Calculated properties

formula & case & functional & remark & result \\
\hline
wurtzite AlN & Ga$_{\mathrm{Al}}$-Hf$_{\mathrm{Al}}$, charge -1, atom: Hf with 4 N at 2.02 to 2.19 Å, part of the defect & HSE06 ΔSCF on r2SCAN geometries & such values missed their lab check, which had only other elements; the frozen core may make Hf's shifts 10 to 20% too large & core-level Hf 4f binding-energy shift (relative to Hf on Al's site at charge +1) -1.88 eV \\
gaseous Hf(OMe)4(SMe2) & name: (dimethyl sulfide)tetramethoxohafnium & G0W0@ωB97X-D3(BJ)//ωB97X-D3(BJ) & not checked against measurements & binding energy of occupied level 19 (counted from the highest, with levels of like energy grouped) 23.1 eV; binding energy of occupied level 20 (counted from the highest, with levels of like energy grouped) 25.8 eV; binding energy of occupied level 21 (counted from the highest, with levels of like energy grouped) 29.5 eV \\
(111)A-oriented InP with a clean 2×2 surface & reaction As2(g) → As2* (adsorption of a growth species), slab model with a 1.80 nm² lateral cell & rev-vdW-DF2//r2SCAN+rVV10 & not checked against measurements & adsorption energy (negative if bound) -1.29 eV \\
bare monoclinic-phase HfO$_2$ ($\bar{1}$11) substrate & Cl atom (bonded to Si, and to Hf of the surface; Cl-Si 2.15 Å, Cl-surface Hf 2.83 Å) of intact adsorbed Si2Cl6, surface coverage 0.76 nm⁻² & r2SCAN ΔSCF on r2SCAN+rVV10 geometries & not checked against measurements; at best metastable, as a reacted form is lower & core-level Cl 2p3/2 binding-energy shift (relative to Cl bonded to Si in gaseous Si2Cl6) -1.35 eV; initial-state part of the Cl 2p3/2 shift (relative to Cl bonded to Si in gaseous Si2Cl6) 0.05 eV; final-state (screening) part of the Cl 2p3/2 shift (relative to Cl bonded to Si in gaseous Si2Cl6) -1.40 eV \\